Calculated properties

* molybdenite (MoS2) (P6_3/mmc, #194), rhodium substitutional on molybdenum: r2SCAN+rVV10 (remark: the spin is unsure) number of unpaired spins in charge state -1 0.0
* monolayer CuInP2S6 in the CuInP2S6-type structure, -1% isotropic in-plane strain, structural relaxation from a polar state, polarization directed upward: HSE06 on r2SCAN+rVV10 geometries (remark: not checked against measurements) computed band gap 2.9 eV
* amorphous In-Ga-Zn oxide (In:Ga:Zn = 2:2:1), O atom (bonded to 2 Ga and 1 Zn; 3.95 Å from the defect) at interstitial H (charge +1; as a hydroxyl; nearest metals Zn at 2.4 Å, Zn at 2.6 Å, In at 2.7 Å, In at 2.7 Å and In at 2.8 Å): DFT (r2SCAN) (remark: such values missed their lab check; a learned potential made the glass) ¹⁷O NMR quadrupolar coupling parameter C_Q 6.39 MHz, quadrupolar asymmetry parameter ηQ 0.44
* clean 2×1-reconstructed Si(001) surface containing rebonded SB steps, reaction Ge2H6(g) → Ge2H5* + H* (dissociative adsorption) at two neighbouring rebonded atoms at a step's foot (bare Si and bare Si), 4.73 nm² supercell: transition-state theory on rev-vdW-DF2//r2SCAN+rVV10 (remark: r2SCAN+rVV10 missed its lab check on barriers; the steps were kept buckled, though a level form with spins is lower in some methods) log10 of the rate in s⁻¹ per unoccupied site for gas-phase reactant at 1 Torr crossing the barrier at 800 °C 4.1, log10 of the rate in s⁻¹ per unoccupied site for gas-phase reactant at 1 Torr crossing the barrier at 1000 °C 3.7
* pristine am-InGaZnO4 surface, P atom (bonded to 3 H, and to Zn of the surface) of intact adsorbed PH3, θ = 0.86 nm⁻²: r2SCAN ΔSCF on r2SCAN+rVV10 geometries (remark: not checked against measurements; one small patch, and a learned potential made the glass) EB(P 2p3/2) − EB(P 2p3/2 of P bonded to 3 H in gas-phase PH3) 0.91 eV, P 2p3/2 XPS shift due to initial-state effects, relative to P with 3 bonded H neighbors in PH3 vapor 2.57 eV, final-state contribution to the P 2p3/2 core-level shift relative to P bonded to 3 H in gas-phase PH3 -1.66 eV
* bare W(110), reaction [S]* + MoF6 → F* + [S]MoF5* at a full inhibitor layer of butanethiol (bound by BuSH → C4H9* + S* + ½ H2; 2.7 per nm²), 1.48 nm² cell, gas at 10 Pa: transition-state theory on r2SCAN+rVV10 (remark: not checked against measurements; from a constrained structure, not a true saddle; with estimated vibrations) lg(A/s⁻¹) for the forward reaction of the adsorbed reactant, T = 400 °C 13.2, log10(k/s⁻¹) from the adsorbed state at 400 °C 2.9
* single Cu adatom on Cu(100) with 25% of the surface-layer atoms replaced by Pd: r2SCAN+rVV10 (remark: the added element's arrangement is assumed) nearest-neighbor Cu distance at the lowest-energy site 2.35 Å, adatom z coordinate at its ground-state site, with the clean surface's topmost atom at z = 0 1.52 Å, Bader charge at the lowest-energy site 0.05 e, magnitude of the adatom's Hirshfeld magnetic moment (spin only) at the lowest-energy site 0.00 μ_B
* breakup of free CHClI2⁻ (a cluster of weakly interacting fragments) into the CClI2⁻ anion and neutral H: ωB97M-V//ωB97X-D3(BJ) (remark: not checked against measurements) dissociation energy at 0 K 3.14 eV
* gas-phase dissociation BCl2(StBu)⁻ → BCl2⁻ + StBu: ωB97M-V//ωB97X-D3(BJ) (remark: not checked against measurements) dissociation energy at 0 K 3.26 eV
* N interstitial at the Σ3 [1-10](111) symmetrical tilt boundary of bcc Mo, coverage of 1 N per 0.17 nm² of grain boundary, strained in tension perpendicular to the boundary at 0 K without Poisson contraction, 30-site bicrystal supercell with a smallest lateral dimension of 4.5 Å and boundaries separated by 14 Å: DFT (PBEsol) (remark: not checked against measurements; the boundary with N gave way in part first, so it may depend much on the loading steps; too small to tell from the scatter between runs) change in peak tensile stress relative to the pristine grain boundary -6.2 %
* α-Al2O3, niobium substitutional on aluminum, charge state +2, free-carrier scattering neglected, defect concentration 1 × 10²⁰ cm⁻³, T = 300 K, RTA: HSE06 (partly with r2SCAN force constants) + T-matrix and Boltzmann transport (remark: the same calculation in r2SCAN missed its lab check on dopants that give free carriers; the defect's scattering is probably a little low; may not be converged in the phonon mesh) ν at 50% cumulative κL 4.0 THz, phonon MFP Λ at κ_cum/κL = 50% 44 nm
* amorphous indium gallium zinc oxide with an atomic ratio of In:Ga:Zn = 3:1:1, O atom (bonded to 1 In, 1 Ga and 1 Zn; 3.85 Å from the defect) at interstitial H (charge +1; as a hydroxyl; nearest metals Ga at 2.4 Å, Zn at 2.7 Å, Zn at 2.8 Å, Zn at 2.9 Å and Ga at 3.0 Å): DFT (r2SCAN) (remark: such values missed their lab check; a learned potential made the glass) ¹⁷O NMR quadrupolar coupling parameter C_Q 3.63 MHz, quadrupolar asymmetry parameter ηQ 0.61
* Be-substituted InGaZnO4 (R3m, 11.1% of the Zn sublattice, 1.4×10²¹ cm⁻³), layered Ga/Zn ordering, periodically repeated neutral impurities, r2SCAN lattice of the pure host crystal, spin-orbit coupling not included: DFT (r2SCAN) (remark: not checked against measurements) doping-induced valence band edge shift (aligned at the host cores) -0.071 eV, remaining spectral weight at the top of the valence band 82 %, fraction of the valence band edge state on beryllium 0.1 %, dopant-induced CB edge shift (host-core reference) 0.013 eV, conduction-band-edge spectral weight after doping 100 %, Be contribution to the conduction band minimum 0.6 %
* amorphous Ga-Zn-O with Ga:Zn = 5:1, O atom (bonded to 3 Ga at 1.86 to 1.90 Å) (the 3rd highest in coupling of 3 such), melt-quench model no. 2, without defects: LAK on r2SCAN geometries (remark: such values missed their lab check; a learned potential made the glass) ¹⁷O NMR quadrupolar coupling parameter C_Q 4.29 MHz
* reaction Sc(CH3NC(CH3)NCH2)(Me-amd)* → Sc(Me-amd)* + CH3NC(CH3)NCH2* on Al/Sc-terminated Al3Sc(111), Me-amd: N,N'-dimethylacetamidinate: r2SCAN+rVV10//rev-vdW-DF2 (remark: the same calculation in rev-vdW-DF2 missed its lab check) Ea from the adsorbed reactant 0.91 eV
* ion-pair production in the gas phase (e + C2H5Cl → CH3CHCl⁺ + H⁻ + e), parent molecule: chloroethane: ωB97M-V//ωB97X-D3(BJ) (remark: not checked against measurements) thermochemical onset at 0 K 11.09 eV